| Crystal | Space group | Case | Theory | Remark | Result |
|---|---|---|---|---|---|
| AgInBi2 | Immm | - | DFT (PBE) | - | density of states within about 0.2 eV of the Fermi level 0.480 states/eV per atom; mean Fermi velocity 8.115 10⁵ m/s |
| BaAl4 | I4/mmm | at 8 GPa | revPBE | - | density of states within about 0.2 eV of the Fermi level 0.246 states/eV per atom |
| PtNiTe2 | R3m | +1% biaxial strain in the (0001) plane | r2SCAN+rVV10 | - | density of states within about 0.2 eV of the Fermi level 0.499 states/eV per atom; mean Fermi velocity 7.217 10⁵ m/s |
| TaNb2N3 | P-3m1 | at 7.5 GPa | DFT (r2SCAN) | - | density of states within about 0.2 eV of the Fermi level 0.422 states/eV per atom |
| Nb2C | P-3m1 | at 12 GPa | DFT (PBEsol) | - | density of states within about 0.2 eV of the Fermi level 0.490 states/eV per atom; mean Fermi velocity 3.133 10⁵ m/s |
| Pt3PdSi4 | Pm | - | DFT (PBE) | - | density of states within about 0.2 eV of the Fermi level 0.233 states/eV per atom |
| 2H-Ag | - | - | DFT (r2SCAN) | - | density of states within about 0.2 eV of the Fermi level 0.273 states/eV per atom; mean Fermi velocity 14.18 10⁵ m/s |
| Mn3Co3Sn2 | Amm2 | - | DFT (r2SCAN) | - | density of states within about 0.2 eV of the Fermi level 0.550 states/eV per atom; spin polarisation near the Fermi level -33.54 %; largest spin moment on one atom 3.660 μB |
| SbNbBi2Cl2 | P3m1 | - | DFT (r2SCAN) | - | density of states within about 0.2 eV of the Fermi level 0.522 states/eV per atom |
| TiNiGeSi | Pmn21 | - | DFT (PBE) | - | density of states within about 0.2 eV of the Fermi level 0.326 states/eV per atom |
| MoReS4 | - | sheet, on the lattice of MoReSe4 | DFT (PBE) | - | density of states within about 0.2 eV of the Fermi level 0.458 states/eV per atom |
| 1T-CrS2 | - | - | DFT (PBEsol) | - | density of states within about 0.2 eV of the Fermi level 0.658 states/eV per atom; mean Fermi velocity 2.716 10⁵ m/s; spin polarisation near the Fermi level 85.64 %; largest spin moment on one atom 2.220 μB |
| AuTlSe2 | I-4m2 | +1% (001) biaxial strain, out-of-plane dimension fixed | LAK | - | density of states within about 0.2 eV of the Fermi level 0.740 states/eV per atom; mean Fermi velocity 3.768 10⁵ m/s |
| MoPd2NiGe2 | P-4m2 | - | WC | - | density of states within about 0.2 eV of the Fermi level 1.027 states/eV per atom |
| NbW2Mo2 | Fmmm | +2% uniaxial strain along [100] | DFT (PBEsol) | - | density of states within about 0.2 eV of the Fermi level 0.491 states/eV per atom |
| PbNaO2 | P4/mmm | - | rSCAN | - | density of states within about 0.2 eV of the Fermi level 0.165 states/eV per atom; mean Fermi velocity 8.209 10⁵ m/s |
| NbMoSe2Te2 | - | 2D slab, under an in-plane biaxial strain of +1.5% | DFT-LDA | - | density of states within about 0.2 eV of the Fermi level 0.488 states/eV per atom |
| CoPtNi6 | P4/mmm | - | WC | - | density of states within about 0.2 eV of the Fermi level 1.482 states/eV per atom; spin polarisation near the Fermi level -74.32 %; largest spin moment on one atom 1.837 μB |
| Zn2SeTe | P-6m2 | on the lattice of Mn2SeTe | rSCAN | - | density of states within about 0.2 eV of the Fermi level 0.176 states/eV per atom; mean Fermi velocity 4.504 10⁵ m/s |
| Au2NiSn | Fm-3m | - | TPSS | - | density of states within about 0.2 eV of the Fermi level 0.592 states/eV per atom; mean Fermi velocity 5.937 10⁵ m/s |
| MnFePt3Ni3 | P-4m2 | - | DFT (PBEsol) | - | density of states within about 0.2 eV of the Fermi level 0.740 states/eV per atom; largest spin moment on one atom 3.369 μB |
| MnCoNi4Al4 | P4mm | - | LAK | - | density of states within about 0.2 eV of the Fermi level 0.421 states/eV per atom; spin polarisation near the Fermi level -4.39 %; largest spin moment on one atom 3.586 μB |
| Be2Si | Fm-3m | +0.5% biaxial strain in the (001) plane | DFT-LDA | - | density of states within about 0.2 eV of the Fermi level 0.133 states/eV per atom; energy relative to the unstrained cell 0.220 meV/atom; mean in-plane stress, positive in tension 0.508 GPa |
| ordered Sn2.5Ge0.5C2 | R3m | - | SCAN | - | density of states within about 0.2 eV of the Fermi level 0.296 states/eV per atom |
| MoAl3 | I4/mmm | - | DFT (PBE) | - | density of states within about 0.2 eV of the Fermi level 0.789 states/eV per atom; mean Fermi velocity 2.989 10⁵ m/s; elastic constant C11 160.0 GPa; elastic constant C12 176.8 GPa; elastic constant C13 78.77 GPa; elastic constant C33 258.4 GPa |
| TaMoS4 | P-6m2 | -1% biaxial strain in the (0001) plane | PBE+D3(BJ) | - | density of states within about 0.2 eV of the Fermi level 0.385 states/eV per atom; energy relative to the unstrained cell 3.152 meV/atom; mean in-plane stress, positive in tension -2.813 GPa |
| SrCd2S3 | Cmmm | - | WC | - | density of states within about 0.2 eV of the Fermi level 0.142 states/eV per atom |
| RuGa | Pnma | using the AuGa cell parameters | DFT (PBEsol) | - | density of states within about 0.2 eV of the Fermi level 1.349 states/eV per atom |
| ordered TiVSi1.5Ge0.5 | Pmm2 | - | rSCAN | - | density of states within about 0.2 eV of the Fermi level 0.584 states/eV per atom |
| PbGe2SnTe5 | P3m1 | at 1 GPa | r2SCAN+rVV10 | doubtful | density of states within about 0.2 eV of the Fermi level 0.390 states/eV per atom |
| Sn5C3Ge2 | P3m1 | - | DFT-LDA | - | density of states within about 0.2 eV of the Fermi level 0.251 states/eV per atom |
| FeGa2 | P4/mmm | on the lattice of FeSi2 | RPBE | - | density of states within about 0.2 eV of the Fermi level 0.645 states/eV per atom; mean Fermi velocity 3.392 10⁵ m/s; spin polarisation near the Fermi level -35.61 %; largest spin moment on one atom 0.578 μB |